Simulation summary

tetragonal strontium molybdate(VI), Ir_Sr, 1 of 4 replaced by PBEsol -> substitution energy 9.29 eV
monoclinic Sc3In2GaN6 (Pm, monoclinic), Cd_Sc (site 3 of 3), 1 of 12 replaced by r2SCAN -> substitution energy 6.32 eV
monoclinic ScTe2 (C2/m, monoclinic), W_Sc, 1 of 10 replaced by r2SCAN -> substitution energy 4.63 eV
tetragonal Mg4CuGa (I422, tetragonal), In_Mg, 1 of 16 replaced by rev-vdW-DF2 (remark: doubtful: it includes the strain energy of another functional's geometry) -> substitution energy 0.00 eV
orthorhombic SrYCuSe3 (Cmcm, orthorhombic), Mn_Cu, 1 of 6 replaced by r²SCAN+rVV10 -> substitution energy 0.39 eV
alpha-plumbic oxide (Pbcn, orthorhombic), P_O, 1 of 16 replaced by PBEsol -> substitution energy 1.63 eV
In3Al3P5Sb (Pm), Sn substituting for Al (site 3 of 3), 1 in 6 by HSE06 (remark: doubtful: it includes the strain energy of another functional's geometry) -> substitution energy 2.20 eV
cubic IrCuAl2 (Fm-3m, cubic), Pb_Al, 1 of 16 replaced by r²SCAN+SOC (remark: doubtful) -> substitution energy 3.54 eV
tetragonal Fe3PtNi4 (I4/mmm, tetragonal), Co_Pt, 1 of 4 replaced by PBEsol -> substitution energy 0.22 eV
hexagonal TaNb2WS8 (P-6m2, hexagonal), Se_S (site 3 of 4), 1 of 32 replaced by rVV10 -> substitution energy 0.59 eV
monoclinic Nb8Fe2PdSb4 (C2, monoclinic), Hf_Nb, 1 of 16 replaced by HSE06 -> substitution energy -0.34 eV
NiAs-type aluminium arsenide (P63/mmc, hexagonal), Si_As, 1 of 36 replaced by rVV10 (remark: doubtful: it includes the strain energy of another functional's geometry) -> substitution energy 1.10 eV
tetragonal MgIn8 (I4/mmm, tetragonal), Sn_Mg, 1 of 4 replaced by WC (remark: doubtful: it includes the strain energy of another functional's geometry) -> substitution energy 0.15 eV
Au2Zn3 (P-3m1), Pd substituting for Au, 1 in 18 by PBEsol -> substitution energy -0.40 eV
tetragonal MgWRh6 (P4/mmm, tetragonal), Al_Mg, 1 of 4 replaced by vdW-DF2 (remark: doubtful: it includes the strain energy of another functional's geometry) -> substitution energy -0.57 eV
hexagonal Sc2Se (P63/mmc, hexagonal), S_Se, 1 of 8 replaced by MACE-MPA-0 (machine-learned potential) -> substitution energy -0.44 eV